First-principles data

compound, space group, system, theory, Néel temperature from linear-response theory [K], expt.
tetragonal BaYCuFeO5, I4/mmm, -, "r²SCAN linear response, Monte Carlo", 428, BaYCuFeO5 (double perovskite): Néel temperature 450 K (oxygen content 5+delta)
hexagonal manganese mononitride (MnN), P63/mmc, -, "r²SCAN linear response, Monte Carlo", 1082, "MnN (tetragonally distorted NaCl-type, I4/mmm): Néel temperature 650 K"
monoclinic BiOsO4, C2/c, -, "r²SCAN linear response, Monte Carlo", 410, -
orthorhombic Ac2Cu2O5, Pbam, -, "r²SCAN linear response, Monte Carlo", 232, -
hexagonal nickel(II) sulfide, -, -, "r²SCAN linear response, Monte Carlo", 672, "Néel temperature -13 °C, or 260 K (α, NiAs type, coincides with metal-nonmetal transition)"
orthorhombic LiCuMn3Te4, Pna21, transition: Néel, "r²SCAN linear response, Monte Carlo", 193, -
orthorhombic copper ferrite (CuFe2O4), Imma, transition: Néel, "r²SCAN linear response, Monte Carlo", 720, -
monoclinic AgNi4O5, C2/m, transition: Néel, "r²SCAN+U linear response, Monte Carlo", 313, -
AgMg2(PO4)2, I4cm, transition: Néel, "r²SCAN linear response, Monte Carlo", 119, -